DFT results

amorphous InGaZnO4, In atom (neighbours O at 2.08, 2.11, 2.12, 2.18 and 2.21 Å; nearest metal Ga at 3.05 Å; 4.46 Å from the defect) at an O vacancy holding one H (charge 0; as H on metal; the missing O was bonded to 1 In, 1 Ga and 1 Zn; nearest metals Ga at 1.9 Å, Zn at 1.9 Å, In at 2.5 Å, Ga at 2.6 Å and In at 2.9 Å) / DFT-r2SCAN (remark: a learned potential made the glass; it may ionize in a larger cell; this form is never the stable one in HSE06) / s contribution to the local spin moment in the PAW sphere 0.004 electrons / np↑ − np↓ within the atomic PAW sphere 0.002 electrons / d contribution to the atomic spin moment inside the PAW sphere 0.001 electrons